Crystal & Space group & System & Functional & Calculated band gap [eV] & observed \\
\hline
PbSe & Cmcm, no. 63 & isolated sheet, 3L & WC & 0.9 & bulk PbSe (Fm-3m): band gap = 0.28 eV (300 K) \\
ordered W0.5Mo0.5Te2 & C2/m, no. 12 & isolated sheet, 2L & DFT (LDA) & 1.0 & - \\